Formula	System	Method	Remark	Result
amorphous In-Zn oxide (In:Zn = 2:1)	In atom (bonded to 6 O; 3.47 Å from the defect) at an O vacancy holding one H (charge +1; as H on metal; the missing O was bonded to 3 In and 1 Zn; nearest metals In at 2.3 Å, In at 2.4 Å, In at 2.4 Å, Zn at 2.7 Å and In at 2.9 Å)	HSE06 on r2SCAN geometries	such values missed their lab check, which had only other elements; a learned potential made the glass; the structure isn't a minimum in HSE06; includes a lasting rearrangement of the glass	quadrupole coupling C_Q of ¹¹⁵In -204 MHz
amorphous In-Ga-Zn oxide (In:Ga:Zn = 4:1:1)	In atom (bonded to 5 O at 2.03 to 2.53 Å), defect-free, quenched sample 7	DFT (r2SCAN)	such values missed their lab check, which had only other elements; a learned potential made the glass	quadrupole coupling C_Q of ¹¹⁵In 248 MHz; field-gradient asymmetry η 0.60
a-InZnO (In:Zn = 5:1)	In atom (bonded to 5 O; 3.22 Å from the defect) at interstitial H (charge -1; as H on metal; nearest metals In at 1.9 Å, In at 2.0 Å, Zn at 2.7 Å, In at 3.2 Å and In at 3.4 Å)	DFT (r2SCAN)	such values missed their lab check, which had only other elements; a learned potential made the glass; usually not the lowest form at this charge	quadrupole coupling C_Q of ¹¹⁵In -301 MHz; field-gradient asymmetry η 0.33
amorphous InGaZnO_x (In/Ga/Zn molar ratio 3/1/1)	In atom (bonded to 6 O at 2.06 to 2.46 Å), quenched structure 6, no defects	DFT (r2SCAN)	such values missed their lab check, which had only other elements; a learned potential made the glass	quadrupole coupling C_Q of ¹¹⁵In -252 MHz; field-gradient asymmetry η 0.85